ordered Hg0.2Cd0.8S [No. 160], temperature: 300 by Boltzmann equation in PET-MAD, on a structure that the potential relaxed and DFT didn't → share of the lattice thermal conductivity that is tunnelling between modes at 300 K by the Boltzmann equation in a learned potential 5.90 %, share of the heat-carrying phonons' scattering that is by four-phonon collisions at 300 K by the Boltzmann equation in a learned potential 29.0 %, free path beyond which half of the heat is carried at 300 K by the Boltzmann equation in a learned potential 19.3 nm, lattice thermal conductivity along a at 300 K by the Boltzmann equation in a learned potential 2.91 W/(m K), lattice thermal conductivity along b at 300 K by the Boltzmann equation in a learned potential 2.91 W/(m K), lattice thermal conductivity along c at 300 K by the Boltzmann equation in a learned potential 1.21 W/(m K)
BaCa3SiN4 [No. 88], temperature: 300 by Boltzmann equation in PET-MAD, on a structure that the potential relaxed and DFT didn't → share of the lattice thermal conductivity that is tunnelling between modes at 300 K by the Boltzmann equation in a learned potential 44.11 %, share of the heat-carrying phonons' scattering that is by four-phonon collisions at 300 K by the Boltzmann equation in a learned potential 4.7 %, free path beyond which half of the heat is carried at 300 K by the Boltzmann equation in a learned potential 18.5 nm, lattice thermal conductivity along a at 300 K by the Boltzmann equation in a learned potential 1.18 W/(m K), lattice thermal conductivity along b at 300 K by the Boltzmann equation in a learned potential 1.18 W/(m K), lattice thermal conductivity along c at 300 K by the Boltzmann equation in a learned potential 1.37 W/(m K)
zinc gallium telluride (ZnGa2Te4) [No. 82], temperature: 300 by Boltzmann equation in PET-MAD, on a structure that the potential relaxed and DFT didn't → share of the lattice thermal conductivity that is tunnelling between modes at 300 K by the Boltzmann equation in a learned potential 1.00 %, share of the heat-carrying phonons' scattering that is by four-phonon collisions at 300 K by the Boltzmann equation in a learned potential 7.0 %, free path beyond which half of the heat is carried at 300 K by the Boltzmann equation in a learned potential 101.5 nm, lattice thermal conductivity along a at 300 K by the Boltzmann equation in a learned potential 5.79 W/(m K), lattice thermal conductivity along b at 300 K by the Boltzmann equation in a learned potential 5.79 W/(m K), lattice thermal conductivity along c at 300 K by the Boltzmann equation in a learned potential 6.80 W/(m K)
ZnSO3 [No. 62], temperature: 300 by Boltzmann equation in PET-MAD, on a structure that the potential relaxed and DFT didn't → share of the lattice thermal conductivity that is tunnelling between modes at 300 K by the Boltzmann equation in a learned potential 27.24 %, share of the heat-carrying phonons' scattering that is by four-phonon collisions at 300 K by the Boltzmann equation in a learned potential 15.9 %, free path beyond which half of the heat is carried at 300 K by the Boltzmann equation in a learned potential 4.1 nm, lattice thermal conductivity along a at 300 K by the Boltzmann equation in a learned potential 1.30 W/(m K), lattice thermal conductivity along b at 300 K by the Boltzmann equation in a learned potential 1.71 W/(m K), lattice thermal conductivity along c at 300 K by the Boltzmann equation in a learned potential 1.29 W/(m K)